DFT results

Within r²SCAN, BaCa2O3 (P-3m1) is found to have a calculated band gap of 2.63 eV.
Within r²SCAN, MoO$_6$P$_2$ (P2$_1$/m, monoclinic) is found to have a calculated band gap of 2.44 eV.
Within HSE06, LiB2CN (Pnma) is found to have a calculated band gap of 2.78 eV.
Within HSE06, Bi$_2$O$_7$Sr$_2$ (Imma, orthorhombic) is found to have a calculated band gap of 1.72 eV.
Within r2SCAN+rVV10, IrO$_6$RuTe (P312, trigonal) is found to have a calculated band gap of 0.00 eV.
Within HSE06, F$_6$MgRe (R$\bar{3}$, rhombohedral) is found to have a calculated band gap of 4.13 eV.
Within r2SCAN+U, ilmenite-type MnO$_3$V (P$\bar{1}$, triclinic) is found to have a calculated band gap of 1.32 eV.
AsInTeZn (R3m, rhombohedral) was studied in an optimally tuned hybrid with spin-orbit coupling, where its calculated band gap equals 0.99 eV.